Relaxed structures from a DFT study of interstitial H near the interface of amorphous La2O3 on amorphous HfO2

They can include metastable forms and reference structures, such as a clean host or a free molecule. Learned potentials proposed many of the starting structures, and made any amorphous part.

A periodic cell (HHf80La72O268, charge +1), relaxed in HSE06:
421
Lattice="11 11 0 -11 11 0 0 0 24.8596" pbc="T T T"
La -9.011 9.169 0.129
La 1.963 9.169 0.09
La 1.192 4.685 0.286
O 4.43 6.166 0.303
Hf -1.335 7.115 0.346
La 1.222 15.675 0.323
O 4.444 17.154 0.3
O -2.711 13.189 0.391
O 8.296 13.171 0.357
Hf -1.323 18.126 0.367
O 0.586 7.369 0.858
La -3.403 10.525 0.922
La 7.595 10.545 0.897
O 0.725 10.838 0.884
O -10.258 10.851 0.878
O 0.583 18.398 0.888
La -6.613 12.931 1.107
La 4.395 12.942 1.096
O 0.321 3.023 1.488
La -3.396 4.343 1.483
O -2.132 8.511 1.468
O 0.326 14.019 1.5
La -3.405 15.375 1.489
O -2.151 19.526 1.452
O -5.08 8.58 1.578
O 5.907 8.599 1.565
O -1.487 5.623 1.718
O -1.491 16.634 1.73
O 2.883 8.569 2.043
O -8.098 8.552 2.073
O -4.968 11.591 2.278
O 6.029 11.604 2.26
O -7.217 14.764 2.386
O 3.767 14.773 2.375
La 4.025 5.965 2.833
La 4.045 16.97 2.849
La 0.775 0.785 2.977
La 0.786 11.771 2.987
O -4.614 5.706 3.052
O -7.728 11.819 3.146
O 3.269 11.816 3.143
O -4.627 16.725 3.055
La -6.422 9.763 3.232
La 4.564 9.774 3.204
La 0.784 7.953 3.292
La 0.813 18.947 3.349
La -3.288 7.681 3.433
La 7.705 7.713 3.42
O 9.519 11.187 3.449
O -2.838 3.472 3.549
O -1.484 11.184 3.451
O -2.853 14.494 3.556
La -0.368 4.266 3.674
O 1.591 5.878 3.726
La -0.365 15.262 3.687
O 1.584 16.847 3.723
La 7.576 12.242 4.011
La -3.414 12.262 4.01
O 1 2.582 4.53
O -1.25 7.836 4.488
O -4.411 9.348 4.511
O 6.588 9.389 4.496
O -9.894 10.006 4.473
O 1.1 9.981 4.466
O 1.007 13.574 4.523
La -7.523 13.75 4.538
La 3.488 13.75 4.531
O -1.261 18.855 4.466
O 4.267 4.94 5.02
O -7.13 8.192 5
O 3.868 8.237 5.007
O 4.279 15.933 5.03
La -4.422 15.542 5.244
La -4.414 4.514 5.275
O -5.216 13.284 5.28
O 5.791 13.258 5.271
La -1.122 10.056 5.67
La 9.881 10.075 5.668
O -0.921 4.377 5.85
O -3.673 6.646 5.822
O -3.684 17.668 5.8
O -0.932 15.366 5.862
La -8.345 10.47 6.217
La 2.678 10.459 6.207
O -2.577 11.841 6.178
O 8.442 11.873 6.191
La 2.608 6.405 6.312
La 2.61 17.386 6.338
La -5.323 8.229 6.529
La 5.681 8.266 6.515
O 0.67 18.596 6.526
O 0.673 7.583 6.602
La -1.41 17.548 6.619
La -1.401 6.54 6.654
O 2.851 12.923 6.728
O -8.169 12.937 6.754
La 0.494 2.655 6.9
La 0.529 13.617 6.89
O -5.925 10.451 7.117
O 5.102 10.488 7.129
O 0.586 10.869 7.136
O -10.419 10.859 7.163
La -4.451 12.227 7.401
La 6.578 12.249 7.421
O 1.7 4.537 7.638
O 1.684 15.522 7.639
O -1.858 19.812 7.634
O -1.846 8.794 7.681
O -7.978 8.741 7.81
O 3.067 8.773 7.828
O 4.31 5.858 7.866
O 6.428 14.567 7.902
O 4.303 16.847 7.897
O -4.541 14.522 8.001
La -7.064 14.518 8.228
La 3.894 14.5 8.256
La 0.663 8.91 8.525
La 0.629 19.85 8.501
O -1.425 5.773 8.931
O -1.459 16.976 8.932
O -5.082 8.139 9.107
O 5.888 8.136 9.084
O 0.308 2.441 9.334
O 0.492 13.37 9.297
La -6.685 9.958 9.353
La 4.386 10.035 9.372
O -3.59 11.283 9.519
O -6.581 12.35 9.545
La -3.39 4.761 9.56
La 8.046 8.899 9.648
O 7.373 11.176 9.577
O 4.503 12.418 9.564
La -3.288 15.751 9.605
La -2.966 9.032 9.666
La 0.648 5.005 9.841
La 4.01 6.71 9.924
La 0.565 15.913 9.88
O 1.726 7.124 9.975
O -8.947 10.34 9.992
O 2.119 10.353 10.023
La 3.963 17.61 9.983
O 1.69 18.062 9.961
La 9.635 11.93 10.237
La -1.289 12.021 10.206
O 2.868 4 10.297
O 2.861 15.069 10.342
O -0.747 9.651 10.375
O -0.79 20.585 10.383
O -1.849 14.348 10.544
O -2.523 2.971 10.583
La -8.927 12.48 10.571
La 2.127 12.464 10.69
O 5.795 15.146 11.144
O -5.147 15.011 11.182
La -4.944 12.712 11.31
La 6.214 12.83 11.292
O -7.096 8.582 11.521
O 3.919 8.599 11.558
La 1.34 8.843 11.748
La 1.313 19.783 11.7
O -2.99 5.67 11.906
O -3.067 16.712 11.884
O -2.67 12.168 12.137
O 0.021 1.425 12.16
O 7.513 9.289 12.227
O 0.057 12.392 12.203
O 0.901 4.634 12.346
O 4.428 5.906 12.271
O -0.197 7.12 12.33
O -3.376 9.475 12.286
O -7.267 12.619 12.328
O 4.408 16.932 12.348
O 8.407 12.006 12.414
O 3.799 12.678 12.363
O 0.933 15.654 12.395
O -0.22 18.085 12.358
La 3.145 3.938 12.651
La 3.161 14.949 12.725
La -1.56 3.275 12.843
Hf -4.669 5.129 12.856
La -1.459 14.276 12.873
Hf -4.681 16.066 12.868
La -2.317 7.612 13.092
La -2.325 18.521 13.108
O -9.145 10.547 13.235
O 1.97 10.694 13.222
Hf 4.243 7.692 13.308
Hf -6.757 7.754 13.31
O 7.114 14.229 13.343
O -3.824 14.27 13.44
O 2.254 7.418 13.537
O 2.25 18.446 13.514
O -4.755 7.174 13.638
Hf 7.748 10.656 13.606
Hf -3.033 10.921 13.578
O 5.923 11.694 13.59
O -5.002 11.761 13.563
O 6.224 7.106 13.682
Hf 0.734 6.138 13.768
Hf 0.766 17.145 13.79
Hf 0.239 0.519 13.97
Hf -7.424 11.437 13.998
Hf 3.788 11.393 13.976
O -1.184 9.901 14.113
O 9.732 9.971 14.092
Hf 0.343 11.584 14.088
O 1.748 1.922 14.406
O -6.706 9.516 14.403
O 4.387 9.456 14.389
O -5.868 15.335 14.479
O 5.227 15.375 14.499
O -1.424 12.574 14.592
O 1.35 13.233 14.609
O -0.425 4.587 14.66
O -0.427 15.595 14.717
O -0.838 2.026 14.829
O 2.289 4.859 14.801
O -3.092 5.821 14.872
O 2.377 16 14.854
O -3.098 16.817 14.938
O -0.684 7.255 14.981
Hf -4.744 13.355 14.991
Hf 6.274 13.371 14.982
O -0.664 18.294 15.022
O -6.749 12.905 15.143
O 4.178 12.995 15.065
O -6.546 7.077 15.437
O -3.347 8.888 15.428
O 7.62 8.961 15.384
O 4.421 7.084 15.465
Hf 1 3.329 15.593
O -3.516 11.66 15.63
O 7.654 11.747 15.553
Hf -4.453 7.074 15.729
Hf 6.493 7.09 15.748
O 2.741 10.872 15.91
Hf 1.104 14.666 15.926
O -8.265 10.862 15.995
O -2.96 3.26 16.077
Hf 3.969 4.756 16.104
Hf -1.257 8.921 16.052
Hf 4.095 15.88 16.106
Hf -1.264 20.005 16.067
O -0.017 21.9 16.131
Hf -1.548 5.464 16.171
O -0.018 10.993 16.166
O -3.055 14.138 16.204
Hf -1.513 16.6 16.177
Hf -7.055 9.104 16.408
Hf 3.944 9.112 16.384
O 5.19 11.092 16.463
O -5.852 10.978 16.604
Hf -1.758 12.411 16.639
Hf 9.333 12.475 16.748
O 2.711 3.295 16.754
O 0.341 5.767 16.909
O 5.436 14.005 16.866
O -5.672 14.076 16.926
O 2.885 14.429 16.857
O 0.458 16.673 16.882
Hf -4.159 10.145 17.019
Hf 6.844 10.26 17.034
O -2.256 7.21 17.073
O -0.348 13.901 17.13
O -2.239 18.288 17.095
O -0.233 2.945 17.184
O -5.081 5.552 17.195
O -5.257 8.384 17.215
O 2.253 8.389 17.196
O 5.758 8.472 17.186
Hf -7.248 12.488 17.193
Hf 3.768 12.534 17.163
O -5.097 16.565 17.192
O 2.227 19.362 17.188
O -2.176 10.409 17.406
O 8.823 10.414 17.437
Hf 1.449 10.357 17.548
O 3.324 5.975 17.601
Hf -9.557 10.319 17.582
O 3.354 17.042 17.629
O -0.14 8.969 17.755
Hf 7.094 14.67 17.846
Hf -3.992 14.812 17.846
O -0.147 19.936 17.767
O -2.256 4.886 18.035
O 1.832 12.391 18.015
O -2.268 15.93 17.997
O -9.129 12.315 18.117
O 3.504 10.354 18.239
O 7.865 12.8 18.2
Hf 1.419 6.565 18.29
O -7.522 10.251 18.32
O -3.442 12.625 18.252
Hf 1.451 17.619 18.312
H -4.336 12.309 18.46
O -0.875 1.053 18.961
O 1.45 4.539 19.031
Hf -6.159 6.255 18.959
Hf 4.785 6.253 18.961
O -4.727 10.253 18.996
O 6.261 10.293 18.979
O -1.043 12.138 18.98
O 1.414 15.5 19.008
Hf 0.626 2.664 19.119
O -6.283 12.634 19.143
O 4.621 12.692 19.143
Hf 0.569 13.642 19.141
Hf -2.088 6.531 19.172
Hf -2.108 17.535 19.214
O -2.512 8.518 19.257
O 8.491 8.506 19.292
Hf 9.86 10.014 19.337
Hf -1.178 10.057 19.306
O -4.139 6.52 19.617
O -10.085 10.3 19.61
O 0.863 10.446 19.57
O -4.17 17.516 19.584
O -0.13 6.949 19.667
O -0.138 17.942 19.659
O 4.486 4.53 19.809
O -3.93 14.416 19.826
O 4.461 15.562 19.833
Hf 4.482 10.795 19.935
O 7.042 14.429 19.855
Hf -6.513 10.748 19.961
O 2.78 6.618 20.078
O -6.213 7.926 20.112
O 4.781 7.944 20.079
O 2.719 17.635 20.085
Hf -4.306 8.589 20.181
Hf 6.674 8.608 20.156
O -1.017 3.252 20.301
Hf 8.446 12.865 20.336
O -1.031 14.295 20.347
Hf -2.529 12.883 20.455
O 1.762 2.629 20.834
Hf 2.448 4.679 20.843
O -2.451 10.805 20.83
O 8.544 10.794 20.797
O 1.717 13.603 20.827
Hf -5.717 13.844 20.802
Hf 5.274 13.847 20.784
Hf 2.437 15.666 20.818
O 3.14 9.644 21.1
O -0.65 9.111 21.229
O -7.827 9.646 21.205
O -1.925 5.844 21.281
O -1.931 16.861 21.302
O -0.649 20.104 21.275
O -5.226 9.951 21.423
O 5.744 9.956 21.4
O 0.662 5.212 21.517
Hf -9.763 9.937 21.506
Hf 1.22 9.954 21.452
O 0.658 16.208 21.519
O 6.725 12.686 21.624
O 4.133 12.048 21.652
O -6.849 12.057 21.65
O -4.266 12.711 21.664
Hf 3.615 7.653 21.843
O -3.398 7.935 21.827
O 7.558 7.94 21.809
Hf -0.177 7.024 21.931
Hf -7.379 7.632 21.869
O -7.237 14.506 22.032
O 3.736 14.493 22.018
Hf -0.17 18.021 21.951
Hf -0.88 4.033 22.259
Hf -0.864 15.052 22.308
O -4.861 15.246 22.314
O 6.125 15.232 22.31
O -1.905 2.2 22.404
O 1.55 8.122 22.401
O -1.897 13.204 22.44
Hf -3.627 5.93 22.507
Hf 8.586 9.558 22.538
Hf -3.63 16.949 22.534
O 1.547 19.11 22.454
O 3.006 5.847 22.593
Hf -2.399 9.565 22.556
O 3.009 16.829 22.584
O -5.601 6.68 22.701
O 5.388 6.686 22.7
O 1.102 11.424 22.693
O -9.898 11.453 22.689
Hf -8.501 13.016 22.808
Hf 2.493 13.006 22.81
Hf -5.991 10.703 23.136
Hf 5.011 10.717 23.123
O 0.651 3.124 23.36
O -2.593 4.387 23.416
O -1.244 8.11 23.389
O 0.656 14.113 23.381
O -2.588 15.399 23.446
O -1.311 19.052 23.378
Hf -3.738 13.576 23.539
Hf 7.275 13.567 23.489
Hf 4.519 4.775 23.625
O 4.107 8.83 23.638
Hf 4.521 15.76 23.622
O -0.398 5.744 23.657
O -6.874 8.81 23.667
O -0.363 16.739 23.682
O -4.289 9.432 23.848
O 6.699 9.44 23.832
O 9.094 10.72 23.971
O -1.928 10.75 23.987
O -7.615 11.583 24.122
O 3.384 11.589 24.124
O -4.931 11.979 24.213
O 6.073 11.986 24.195
O 3.082 3.393 24.372
O 3.087 14.387 24.37
O -3.551 6.624 24.45
O -3.587 17.623 24.474
La -0.509 1.429 24.568
La -0.513 12.432 24.599
Hf -5.295 7.735 24.659
Hf 5.683 7.752 24.651
O -5.133 14.631 24.785
O 5.874 14.626 24.777

A periodic cell (HHf80La72O268, net moment 1 μB), relaxed in HSE06:
421
Lattice="11 11 0 -11 11 0 0 0 24.8596" pbc="T T T"
La -9.02 9.18 0.116
La 1.968 9.182 0.106
La 1.186 4.691 0.301
O 4.429 6.167 0.307
La 1.216 15.684 0.308
O 4.428 17.161 0.304
Hf -1.329 7.128 0.351
O -2.712 13.194 0.383
O 8.29 13.183 0.365
Hf -1.324 18.133 0.361
O 0.581 7.399 0.872
La -3.404 10.536 0.911
La 7.588 10.546 0.899
O -10.268 10.853 0.878
O 0.725 10.856 0.876
O 0.583 18.401 0.885
La -6.601 12.937 1.108
La 4.395 12.943 1.099
O 0.326 3.019 1.497
La -3.386 4.355 1.472
O -2.153 8.518 1.457
O 0.325 14.03 1.496
La -3.402 15.374 1.484
O -2.152 19.532 1.451
O -5.091 8.584 1.579
O 5.908 8.597 1.573
O -1.469 5.618 1.701
O -1.493 16.642 1.726
O -8.103 8.571 2.066
O 2.889 8.581 2.057
O -4.959 11.595 2.279
O 6.034 11.604 2.27
O -7.172 14.764 2.398
O 3.772 14.772 2.376
La 4.036 5.966 2.845
La 4.046 16.965 2.836
O -4.609 5.71 3.048
La -10.204 11.785 2.979
La 0.791 11.78 2.979
O -7.716 11.825 3.136
O 3.278 11.823 3.131
O -4.612 16.726 3.06
La -6.422 9.772 3.228
La 4.573 9.776 3.22
La 0.816 7.947 3.33
La 0.821 18.956 3.341
La -3.291 7.698 3.427
O -1.471 11.191 3.442
La -3.285 18.712 3.42
O -2.831 3.485 3.547
O 9.538 11.197 3.454
O -2.836 14.497 3.55
La -0.352 4.254 3.681
O 1.596 5.845 3.68
La -0.356 15.266 3.679
O 1.598 16.858 3.726
La -3.398 12.263 4.005
La 7.598 12.253 4.005
O 1.031 2.579 4.529
O -1.248 7.851 4.462
O -4.408 9.362 4.511
O 6.595 9.376 4.506
O -9.878 10.006 4.469
O 1.115 10.001 4.466
O 1.018 13.58 4.521
La -7.492 13.745 4.547
La 3.498 13.745 4.534
O -1.25 18.863 4.464
O 4.283 4.951 5.03
O -7.136 8.219 5.013
O 3.873 8.22 5.007
O 4.288 15.938 5.013
La -4.407 15.54 5.244
La -4.405 4.526 5.251
O -5.187 13.286 5.273
O 5.801 13.276 5.263
La -1.108 10.065 5.675
La 9.897 10.074 5.678
O -3.665 6.65 5.807
O -3.664 17.659 5.811
O -0.902 4.366 5.86
O -0.908 15.375 5.854
La -8.329 10.432 6.227
La 2.665 10.43 6.221
O -2.548 11.863 6.175
O 8.439 11.857 6.176
La 2.618 17.378 6.32
La 2.639 6.385 6.358
O 0.699 7.602 6.523
La -5.312 8.234 6.534
La 5.697 8.25 6.526
O 0.694 18.616 6.522
La -1.379 6.546 6.615
La -1.384 17.556 6.617
O -8.127 12.917 6.737
O 2.863 12.923 6.73
La 0.561 2.622 6.903
La 0.544 13.624 6.889
O -5.922 10.457 7.123
O 5.075 10.456 7.121
O -10.402 10.848 7.159
O 0.596 10.836 7.156
La -4.426 12.228 7.404
La 6.565 12.231 7.401
O 1.708 15.521 7.642
O 1.714 4.519 7.653
O -1.847 8.805 7.651
O -1.851 19.811 7.654
O -7.941 8.703 7.843
O 3.057 8.696 7.828
O 4.322 5.819 7.917
O 4.319 16.828 7.872
O -4.54 14.496 8.029
O 6.472 14.515 7.982
La -7.085 14.484 8.3
La 3.919 14.492 8.27
La 0.647 8.834 8.528
La 0.652 19.842 8.529
O -1.373 5.946 8.902
O -1.388 16.936 8.899
O -5.079 8.147 9.076
O 5.926 8.156 9.089
O 0.528 2.355 9.318
O 0.49 13.355 9.292
La -6.643 9.968 9.364
La 4.348 9.956 9.36
O -3.564 11.255 9.504
O 7.443 11.28 9.508
La -3.26 4.788 9.575
O 4.452 12.349 9.565
O -6.555 12.355 9.601
La -3.285 15.802 9.588
La -2.943 8.979 9.659
La 8.059 9.003 9.66
La 0.571 4.9 9.9
La 0.564 15.906 9.875
La 3.948 17.637 9.936
La 3.956 6.627 9.982
O 1.692 7.086 10.011
O -8.902 10.314 10.017
O 2.093 10.309 10.008
O 1.678 18.078 9.994
La -1.296 12.007 10.19
La 9.726 12.019 10.201
O 2.892 4.069 10.377
O -0.755 9.638 10.365
O 2.872 15.019 10.35
O -0.749 20.646 10.364
O -1.862 14.369 10.546
O -1.815 3.387 10.556
La -8.86 12.411 10.739
La 2.133 12.429 10.67
O 5.908 15.059 11.109
O -5.11 15.09 11.151
La -4.899 12.789 11.309
La 6.107 12.765 11.294
O -7.087 8.553 11.516
O 3.917 8.582 11.558
O -3.148 5.913 11.755
La 1.314 8.84 11.753
O -3.122 16.896 11.792
La 1.316 19.846 11.751
O -2.661 12.191 12.124
O 8.341 12.196 12.123
O 0.079 1.352 12.215
O 0.083 12.359 12.194
O 4.423 5.904 12.336
O -3.356 9.526 12.302
O 7.661 9.543 12.314
O 4.414 16.867 12.281
O 0.915 4.665 12.408
O -0.225 7.133 12.376
O -7.158 12.684 12.404
O 3.823 12.659 12.367
O 0.898 15.662 12.385
O -0.23 18.139 12.366
La 3.117 14.929 12.739
La 3.137 3.948 12.755
Hf -4.648 5.122 12.8
Hf -4.639 16.142 12.841
La -1.392 3.242 12.885
La -1.409 14.26 12.857
La -2.351 7.661 13.105
La -2.341 18.677 13.106
O -8.968 10.736 13.184
O 2.016 10.705 13.222
Hf -6.772 7.671 13.276
Hf 4.231 7.708 13.322
O -3.804 14.31 13.376
O 7.195 14.308 13.355
O 2.226 18.451 13.525
O 2.23 7.467 13.553
Hf -2.982 10.966 13.597
Hf 8.039 10.985 13.613
O -4.992 11.756 13.581
O 6.011 11.768 13.584
O -4.785 7.159 13.651
O 6.229 7.197 13.672
Hf 0.725 6.171 13.805
Hf 0.72 17.165 13.785
Hf -7.132 11.364 14.025
Hf 3.845 11.375 13.991
Hf 0.415 0.574 14.13
O -1.156 9.903 14.12
O 9.855 9.885 14.124
Hf 0.392 11.585 14.097
O -6.662 9.395 14.357
O 4.391 9.444 14.423
O -1.429 1.507 14.533
O -1.419 12.55 14.536
O -5.788 15.379 14.493
O 5.192 15.357 14.455
O 1.322 2.279 14.61
O 1.336 13.271 14.596
O -0.418 4.573 14.724
O -0.429 15.577 14.71
O 2.368 16.01 14.849
O 2.381 5.018 14.879
O -3.103 5.847 14.86
O -3.107 16.856 14.872
O -0.691 7.252 15.034
Hf -4.711 13.453 14.98
Hf 6.273 13.453 14.952
O -0.688 18.254 15.032
O -6.793 12.985 15.106
O 4.187 12.974 15.082
O -6.575 7.025 15.431
O -3.353 8.915 15.401
O 7.641 8.959 15.448
O 4.446 7.06 15.473
O -3.511 11.761 15.627
Hf -4.478 7.107 15.727
Hf 6.535 7.133 15.74
O 7.474 11.754 15.657
O -8.359 10.846 15.864
O 2.704 10.867 15.912
Hf 1.109 14.697 15.939
Hf 1.12 3.696 15.963
O -2.958 3.285 16.058
Hf 4.101 4.879 16.118
Hf -1.309 8.952 16.064
O -2.977 14.303 16.105
Hf 4.102 15.88 16.098
Hf -1.287 19.96 16.072
Hf -1.59 5.493 16.151
O -0.033 11.04 16.179
O 10.954 11.025 16.192
Hf -1.571 16.517 16.151
O -5.964 10.905 16.319
Hf -7.094 9.047 16.359
Hf 3.93 9.106 16.416
O 5.105 11.008 16.502
Hf -1.718 12.434 16.609
Hf 9.263 12.45 16.653
O 2.904 3.408 16.863
O 0.414 5.655 16.89
O -5.543 14.024 16.902
O 5.44 14.02 16.868
O 2.887 14.424 16.85
O 0.422 16.658 16.882
Hf -4.246 10.233 16.998
Hf 6.819 10.25 17.036
O -2.27 7.226 17.081
O -0.32 13.89 17.149
O -2.272 18.238 17.079
O -0.313 2.888 17.165
O -5.081 5.562 17.177
O -5.326 8.387 17.213
O 2.211 8.377 17.201
O 5.738 8.448 17.217
Hf -7.199 12.497 17.174
Hf 3.761 12.527 17.17
O -5.07 16.581 17.208
O 2.203 19.368 17.213
O 8.811 10.448 17.44
O -2.217 10.456 17.414
Hf -9.556 10.362 17.548
O 3.348 6.038 17.634
Hf 1.431 10.357 17.556
O 3.339 17.031 17.622
O -0.176 8.987 17.741
O -0.163 19.972 17.746
Hf 7.108 14.664 17.85
Hf -3.916 14.796 17.86
O -2.256 4.903 18.025
H -3.98 12.157 17.993
O -9.138 12.377 18.048
O 1.841 12.381 18.047
O -2.22 15.924 18.038
O -7.506 10.346 18.226
O -3.164 12.822 18.213
O 7.908 12.825 18.209
Hf 1.435 6.587 18.307
O 3.468 10.315 18.273
Hf 1.439 17.599 18.307
Hf -6.166 6.259 18.946
O 1.431 4.507 19.013
Hf 4.815 6.267 18.983
O -4.811 10.24 18.987
O 6.237 10.306 18.988
O 1.416 15.508 19.012
O -0.88 1.051 19.148
O -0.938 12.091 19.125
O 4.613 12.688 19.143
Hf 0.58 2.624 19.165
Hf -2.113 6.536 19.182
O -6.373 12.677 19.159
Hf 0.566 13.637 19.16
Hf -2.103 17.549 19.205
O -2.528 8.517 19.265
O 8.475 8.519 19.258
Hf -1.179 10.042 19.319
Hf 9.857 10.018 19.337
O -4.153 6.522 19.607
O -0.138 6.953 19.643
O -10.065 10.307 19.579
O 0.893 10.35 19.573
O -4.158 17.523 19.615
O -0.14 17.966 19.655
O 4.466 4.558 19.838
O -3.962 14.421 19.849
O 4.455 15.566 19.829
Hf -6.542 10.776 19.942
Hf 4.462 10.794 19.944
O 7.03 14.427 19.857
O 2.735 6.632 20.082
O -6.218 7.898 20.129
O 4.782 7.941 20.11
O 2.705 17.638 20.082
Hf -4.33 8.609 20.17
Hf 6.679 8.633 20.165
O -1.055 3.303 20.311
O -1.045 14.322 20.341
Hf -2.533 12.887 20.433
Hf 8.443 12.862 20.35
O 1.724 2.617 20.847
Hf 2.436 4.673 20.83
O -2.512 10.782 20.812
O 8.482 10.757 20.801
O 1.717 13.616 20.839
Hf -5.731 13.844 20.793
Hf 5.267 13.851 20.783
Hf 2.435 15.677 20.82
O 3.141 9.649 21.145
O -0.666 9.117 21.245
O -7.844 9.636 21.153
O -1.932 5.868 21.291
O -1.93 16.879 21.304
O -0.652 20.121 21.263
O -5.262 9.959 21.416
O 5.729 9.964 21.409
O 0.651 5.216 21.509
Hf -9.767 9.947 21.485
Hf 1.215 9.951 21.471
O 0.653 16.22 21.518
O 6.712 12.693 21.639
O -6.867 12.056 21.667
O 4.122 12.058 21.656
O -4.279 12.712 21.668
O -3.435 7.943 21.827
O 7.56 7.952 21.815
Hf -0.185 7.026 21.937
Hf -7.388 7.638 21.863
Hf 3.607 7.655 21.86
Hf -0.173 18.03 21.948
O -7.261 14.504 22.03
O 3.736 14.504 22.022
Hf -0.885 4.04 22.267
Hf -0.874 15.059 22.296
O 6.125 15.239 22.312
O -4.878 15.253 22.318
O -1.906 2.199 22.411
O 1.537 8.124 22.424
O -1.898 13.209 22.434
O 1.543 19.126 22.445
Hf -3.636 5.944 22.517
Hf -2.422 9.567 22.545
Hf 8.58 9.568 22.543
Hf -3.641 16.954 22.52
O 2.998 5.844 22.588
O 2.999 16.837 22.588
O -5.613 6.678 22.715
O 5.381 6.693 22.707
O -9.896 11.446 22.692
O 1.094 11.442 22.689
Hf -8.505 13.015 22.823
Hf 2.489 13.014 22.812
Hf -5.994 10.714 23.134
Hf 5.001 10.721 23.128
O 0.645 3.129 23.371
O -2.595 4.395 23.422
O -1.279 8.092 23.382
O 0.65 14.128 23.378
O -2.598 15.406 23.431
O -1.294 19.076 23.38
Hf -3.744 13.584 23.525
Hf 7.267 13.574 23.492
Hf 4.51 4.776 23.625
Hf 4.518 15.768 23.621
O -0.386 5.751 23.662
O -6.887 8.82 23.657
O 4.105 8.829 23.652
O -0.373 16.75 23.679
O -4.303 9.439 23.847
O 6.692 9.445 23.838
O -1.928 10.747 23.975
O 9.08 10.738 23.977
O -7.62 11.586 24.136
O 3.377 11.591 24.129
O -4.932 11.987 24.216
O 6.066 11.991 24.203
O 3.078 3.398 24.383
O 3.083 14.391 24.373
O -3.57 6.624 24.462
O -3.583 17.631 24.464
La -0.516 1.435 24.576
La -0.52 12.439 24.585
Hf -5.309 7.743 24.659
Hf 5.684 7.752 24.656
O -5.134 14.637 24.783
O 5.871 14.635 24.779
